TaV (P3̄m1, #164) / rSCAN / D(E) averaged from about 0.2 eV below to about 0.2 eV above EF 1.448 states/eV per atom / average Fermi velocity 2.503 10⁵ m/s
C₂PbSi₂Sn (P3m1, #156) / LDA / D(E) averaged from about 0.2 eV below to about 0.2 eV above EF 0.301 states/eV per atom
FeO₆Sr₂Ta (P4/mmm, #123) / LAK / D(E) averaged from about 0.2 eV below to about 0.2 eV above EF 0.105 states/eV per atom / spin polarisation of the electronic states near the Fermi level -62.45 % / maximum local spin moment 4.140 μ_B
hexagonal close-packed rhenium / PBEsol / D(E) averaged from about 0.2 eV below to about 0.2 eV above EF 0.844 states/eV per atom / average Fermi velocity 5.558 10⁵ m/s
rutile iridium(IV) oxide, at 8 GPa / PBEsol / D(E) averaged from about 0.2 eV below to about 0.2 eV above EF 0.456 states/eV per atom / isotropically averaged Drude plasma energy 4.021 eV / free-carrier plasma energy in the ab plane 4.327 eV / Drude plasma energy ħω_p along the c axis 3.323 eV / direction-averaged resistivity scaling figure of merit (ρ0λ) 11.66 10⁻¹⁶ Ω m² / ab-plane ρ × λ 10.48 10⁻¹⁶ Ω m²
GaNaS₂ (P6̄m2, #187), on the lattice of InGaS2 / r2SCAN+rVV10 / D(E) averaged from about 0.2 eV below to about 0.2 eV above EF 0.626 states/eV per atom
TiNbSi4 (Amm2), -4.5% biaxial strain in the (001) plane / LDA / D(E) averaged from about 0.2 eV below to about 0.2 eV above EF 0.482 states/eV per atom
AgClPSb (Amm2, #38), at 1.5 GPa / r2SCAN+rVV10 / D(E) averaged from about 0.2 eV below to about 0.2 eV above EF 0.183 states/eV per atom